Computed values

intermetallic HfCu4Ag (No. 216) was studied in r2SCAN, where its imaginary part of the interband dielectric function at 0.5 eV equals 34, its imaginary part of the interband dielectric function at 0.75 eV equals 50, its imaginary part of the interband dielectric function at 1 eV equals 40, its imaginary part of the interband dielectric function at 1.25 eV equals 28, its imaginary part of the interband dielectric function at 1.5 eV equals 31 and its imaginary part of the interband dielectric function at 2 eV equals 19.
intermetallic Mg2PtZn (No. 63) was studied in r2SCAN, where its imaginary part of the interband dielectric function at 0.5 eV equals 88, its imaginary part of the interband dielectric function at 0.75 eV equals 53, its imaginary part of the interband dielectric function at 1 eV equals 28, its imaginary part of the interband dielectric function at 1.25 eV equals 21, its imaginary part of the interband dielectric function at 1.5 eV equals 28 and its imaginary part of the interband dielectric function at 2 eV equals 20.